DFT results

In2BPSb2 [P3m1], (11-20) facet, thickness t = 6.3 Å; PBE; density of states within about 0.2 eV of the Fermi level: 0.246 states/eV per atom
Ti2N2ClBr [Pmm2], Te substituting for Br, 1 in 4; PBE+D3(BJ); lattice constant a: 3.258 Å; lattice constant b: 3.954 Å; lattice constant c: 8.200 Å; mean distance from the doped site to its 2 nearest neighbours: 2.776 Å; change in volume per atom: 1.678 %
Hf7TiC4N4 [Pmm2], neutral interstitial N, 32-atom supercell; PBE; density of states within about 0.4 eV of the Fermi level: 0.230 states/eV per atom
Bi2Sb4Te9 [C2/m], two-dimensional crystal, 1 layer thick; PBE+D3(BJ); mean electron mass: 0.10 m_e